Crystal & Space group & Method & net magnetic moment μ [μ_B/atom] \\
\hline
NaMnVF$_6$ & P$\bar{3}$1c & DFT (PBE) & 0.33 \\
half-Heusler YAuSn & F-43m & DFT (PBE) & 0.00 \\
Y$_2$FeIr$_3$ & R$\bar{3}$m & r2SCAN meta-GGA & 0.00 \\
Hf$_3$BeIn & Pm$\bar{3}$m & r2SCAN meta-GGA & 0.00 \\
BaCuSeF & P4/nmm & HSE06 hybrid DFT & 0.00 \\
TiNi6Si & P4/mmm & r2SCAN meta-GGA & 0.00 \\
CsPaS3 & Cmcm & r2SCAN+rVV10 & 0.00 \\
RbAlW$_2$O$_8$ (rubidium aluminium tungstate) & P$\bar{1}$ & PBE0 & 0.00 \\